Calculated properties

- Bi at the Σ5 (210)[001] symmetric tilt grain boundary in bcc Mo, one solute atom per 0.89 nm²: r2SCAN (remark: only its sign was checked against measurements) solute-induced change in the work of separation per solute atom in the Rice-Wang model, solute staying where cleavage leaves it (negative = embrittling) -2.32 eV, ΔW_sep (solute at its as-cleaved surface site) -0.42 J/m2
- interstitial F at the coincidence interface of B20 CoSi(001) with Ru(0001), one solute atom per 0.96 nm², matched at 5:15 surface cells, rotated by 11.6°, Ru strained by 2.5% and -1.4%: RPBE (remark: the same calculation in r2SCAN missed its lab check; an idealized interface, with no sites tried inside the Ru; the interface was relaxed in a higher electronic state; the host has moments that may be an artifact; the conductor would break within itself first) Rice-Wang ΔW_sep per solute, solute retained on the cleaved CoSi surface (< 0 embrittling) -4.00 eV
- atom of copper replacing nickel at the coincidence interface joining the (110) face of NiAl to the (0001) face of ruthenium, one solute atom per 0.93 nm², matched at 8:15 surface cells, rotated by 30°, Ru strained by -0.2% and -2.2%: r2SCAN (remark: this method missed its lab check; an idealized interface, with no sites tried inside the Ru; the conductor would break within itself first) Rice-Wang ΔW_sep per solute, solute retained on the cleaved NiAl surface (< 0 embrittling) -0.02 eV, ΔW_sep (solute on the NiAl fracture surface) 0.00 J/m2
- P substituting for Sc at the coincidence interface of Al3Sc(111) with Si-terminated 3C-SiC(111), one solute atom per 1.16 nm², matched at 4:13 surface cells, rotated by 13.9°, SiC strained by 4.1% and 4.1%: RPBE (remark: the same calculation in r2SCAN missed its lab check; an idealized interface, with no sites tried inside the SiC; the conductor would break within itself first) Rice-Wang ΔW_sep per solute, solute retained on the cleaved Al3Sc surface (< 0 embrittling) 0.84 eV
- Al substituting for Si at the coincidence interface of tetragonal WSi2(110) with N-terminated TiN(111), one solute atom per 0.71 nm², matched at 4:9 surface cells, rotated by 0.2°, TiN strained by 1.2% and 0.4%: PBEsol (remark: the same calculation in r2SCAN missed its lab check; an idealized interface, with no sites tried inside the TiN; the fracture surfaces are metastable) Rice-Wang ΔW_sep per solute, solute retained on the cleaved TiN surface (< 0 embrittling) -0.51 eV
- Si segregated to the coincidence interface between Ru(0001) and TiN(001), one solute atom per 1.01 nm², matched at 16:11 surface cells, rotated by 4.3°, TiN strained by 3.1% and -0.2%: r2SCAN (remark: this method missed its lab check; an idealized interface, with no sites tried inside the TiN) Rice-Wang ΔW_sep per solute, solute retained on the cleaved TiN surface (< 0 embrittling) 2.37 eV, ΔW_sep (solute on the TiN fracture surface) 0.37 J/m2
- magnesium at the Σ5 (310)[001] symmetric tilt grain boundary in fcc rhodium, one solute atom per 0.91 nm²: RPBE (remark: only its sign in r2SCAN was checked against measurements) solute-induced change in the work of separation per solute atom in the Rice-Wang model, solute staying where cleavage leaves it (negative = embrittling) -0.07 eV
- interfacial Mn in the Mo(110)/N-TaN(0001) coincidence interface (N-terminated TaN, WC structure type), one solute atom per 1.05 nm², matched at 15:14 surface cells, rotated by 0.4°, TaN strained by 1.4% and -0.7%: PBEsol (remark: the same calculation in r2SCAN missed its lab check; an idealized interface, with no sites tried inside the TaN; the fracture surfaces are metastable) Rice-Wang ΔW_sep per solute, solute retained on the cleaved TaN surface (< 0 embrittling) -1.59 eV
- In-doped Σ19(331)[1-10] symmetric tilt GB of fcc Cu, one solute atom per 1.11 nm²: RPBE (remark: only its sign in r2SCAN was checked against measurements) ΔW_sep per solute atom (Rice-Wang), solute at the most stable site of either fracture surface, negative for embrittlement -0.67 eV
- silicon substituting for copper at the coincidence interface between Al-terminated θ-CuAl2(001) and Ta-terminated WC-type TaN(0001), one solute atom per 1.08 nm², matched at 3:15 surface cells, rotated by 15°, TaN strained by 0.1% and -3.7%: RPBE (remark: the same calculation in r2SCAN missed its lab check; an idealized interface, with no sites tried inside the TaN; the fracture surfaces are metastable; a lower, rearranged form isn't counted; may depend strongly on the coverage; the conductor would break within itself first) Rice-Wang ΔW_sep per solute, solute retained on the cleaved CuAl2 surface (< 0 embrittling) -0.30 eV
- Si-terminated CoSi2(111)/Si-terminated 3C-SiC(111) coincidence interface with Ru on the Co site, one solute atom per 1.10 nm², matched at 9:13 surface cells, rotated by 13.9°, SiC strained by 1.5% and 1.5%: RPBE (remark: the same calculation in r2SCAN missed its lab check; an idealized interface, with no sites tried inside the SiC; includes a transfer of charge that parted faces wouldn't have) Rice-Wang ΔW_sep per solute, solute retained on the cleaved SiC surface (< 0 embrittling) 1.49 eV
- Al on the Ti site at the (101) twin boundary in C54 TiSi2, one solute atom per 0.80 nm², with a the shortest axis and c the longest: r2SCAN (remark: not checked against measurements; the host has moments that may be an artifact) ΔW_sep per solute atom (Rice-Wang), solute at the most stable site of either fracture surface, negative for embrittlement -1.56 eV, change in work of separation per unit area (solute at its most stable site on either fracture surface) -0.31 J/m2, free-surface segregation energy ΔE_seg^FS in TiSi2, relative to the solute on a substitutional bulk site, for the most stable site on either fracture surface (negative = segregation favored) -1.78 eV
- Li at the Cu(111)/TiN(111) coincidence interface with N-terminated TiN, one solute atom per 0.66 nm², matched at 4:3 surface cells, rotated by 30°, TiN strained by -2.4% and -2.4%: r2SCAN (remark: this method missed its lab check; an idealized interface, with no sites tried inside the TiN) Rice-Wang change in work of separation per solute atom, solute on the Cu fracture surface (negative if embrittling) 0.32 eV, W_sep(segregated) − W_sep(clean), solute on the Cu free surface 0.08 J/m2
- Co substitution for Si at the (011) TB in MnP-type NiSi, one solute atom per 0.66 nm²: PBEsol (remark: not checked against measurements) ΔW_sep per solute atom (Rice-Wang), solute at the most stable site of either fracture surface, negative for embrittlement -0.02 eV